SiH adlayer on the Rh(111) surface, 1.01 nm² of surface per periodic cell; r²SCAN+rVV10//rev-vdW-DF2 (remark: lies above a mixture of thinner and denser layers in rev-vdW-DF2; the slab's lower magnetic state isn't used); average formation energy per adsorbate with respect to SiH₄ and H₂ gases, 13.9 adsorbates/nm²: -1.32 eV
Br/Al₃Ta(110) adlayer system with atomic Br on the Al termination, 1.4 nm² of surface per periodic cell; r²SCAN+rVV10//rev-vdW-DF2 (remark: not checked against measurements); E_form per adsorbate (mean, 0.7 nm⁻², Br₂(g) reference): -2.29 eV; E_form per adsorbate (mean, 2.9 nm⁻², Br₂(g) reference): -2.20 eV; E_form per adsorbate (mean, 4.3 nm⁻², Br₂(g) reference): -2.15 eV